First-principles data

According to HSE, CaSbO$_3$ (space group C2/m, no. 12) (with the lattice vectors of SrSbO$_3$) has a bulk modulus of 112 GPa.

At the PET-OMat-S (machine-learned potential) level, Mo$_2$Ag$_2$NiAl$_3$ (space group P4mm, no. 99) shows a bulk modulus of 140 GPa.

According to PET-OMat-S (machine-learned potential), YScGe (space group I4/mmm, no. 139) has a bulk modulus of 67 GPa.

At the PET-MAD-S 1.6 (machine-learned potential) level, Lu$_3$C$_2$ (space group P$\bar{3}$m1, no. 164) (with the lattice vectors of Sc$_3$C$_2$) (remark: doubtful: it relaxed to a cell whose proportions differ from the given one's by over 8%) shows a bulk modulus of 123 GPa.

According to MACE-MPA-0 (machine-learned potential), Pd7Ge4 (space group Imm2) has a bulk modulus of 128 GPa.

At the CHGNet 0.3.0 (machine-learned potential) level, H$_8$Co$_3$P$_2$O$_{12}$ (space group P2$_1$/c, no. 14) shows a bulk modulus of 17 GPa.

According to r²SCAN, IrAl$_5$ (space group P4/mmm, no. 123) has a bulk modulus of 120 GPa.

According to rev-vdW-DF2, Li2TeBr6 (space group R-3) has a bulk modulus of 16 GPa.

According to GGA-PBEsol, HfZr$_2$GeO$_8$ (space group Cmmm, no. 65) has a bulk modulus of 217 GPa.

At the MACE-MPA-0+D3(BJ) (machine-learned potential) level, CaRhO6Br (space group P312) shows a bulk modulus of 75 GPa.

At the GFN1-xTB (tight binding) level, Al5P2As2Sb (space group C2) (on the lattice of Ga5P2As2Sb) shows a bulk modulus of 42 GPa.

At the GGA-PBEsol level, Cd5S2Se2Te (space group P1) shows a bulk modulus of 49 GPa.

At the PET-OMat-S (machine-learned potential) level, Fe$_5$Sn (space group P4/mmm, no. 123) shows a bulk modulus of 83 GPa.

At the GGA-PBEsol level, Ti2InSi (space group P4/mmm) (on the lattice of Ti2InGa) shows a bulk modulus of 105 GPa.

According to rVV10, Sn$_2$SiSSe$_5$ (space group P3m1, no. 156) (with the lattice vectors of Sn$_2$GeSSe$_5$) has a bulk modulus of 33 GPa.

According to MACE-MPA-0 (machine-learned potential), B1 NpSb has a bulk modulus of 57 GPa.

According to PET-OMat-S (machine-learned potential), ordered Mg$_{0.5}$Hg$_{0.5}$MnS$_{0.5}$Te$_{1.5}$ (space group Pm, no. 6) (remark: not the ground state) has a bulk modulus of 37 GPa.

At the MACE-MPA-0 (machine-learned potential) level, Ta7Cr6 (space group R-3m) shows a bulk modulus of 216 GPa.

At the MACE-MPA-0 (machine-learned potential) level, Zr2MoAu (space group P4/mmm) shows a bulk modulus of 128 GPa.

According to PET-OMat-S (machine-learned potential), V5Al (space group C2/m) has a bulk modulus of 158 GPa.

At the r²SCAN level, Hf5C4O (space group R-3m) (on the lattice of Ti5C4O) shows a bulk modulus of 505 GPa.

According to MEAM (force field), Mn5Ni (space group P-62m) has a bulk modulus of 141 GPa.

At the PET-MAD-S 1.6 (machine-learned potential) level, SrCaBeP$_2$ (space group Cmc2$_1$, no. 36) shows a bulk modulus of 57 GPa.

According to PET-OMat-S (machine-learned potential), Ba$_2$PtNiO$_6$ (space group Fm$\bar{3}$m, no. 225) has a bulk modulus of 119 GPa.

At the r²SCAN level, TiPdGe (space group P$\bar{6}$m2, no. 187) shows a bulk modulus of 161 GPa.

According to EAM (force field), Ag9Cu (space group P4/m) has a bulk modulus of 111 GPa.

According to MACE-MPA-0 (machine-learned potential), Sc$_4$PtNi$_2$In (space group R$\bar{3}$m, no. 166) has a bulk modulus of 92 GPa.

At the r²SCAN level, SrAgBi (space group P$\bar{6}$m2, no. 187) shows a bulk modulus of 41 GPa.

According to PET-OMat-S (machine-learned potential), V$_{11}$Cu (space group Immm, no. 71) has a bulk modulus of 166 GPa.

According to GGA-PBEsol, SrReTeO6 (space group P312) has a bulk modulus of 89 GPa.

According to r²SCAN, IrCu$_4$Al$_5$ (space group P4/mmm, no. 123) has a bulk modulus of 145 GPa.

At the MACE-MPA-0 (machine-learned potential) level, Ba2HfSe4 (space group I4/mmm) shows a bulk modulus of 49 GPa.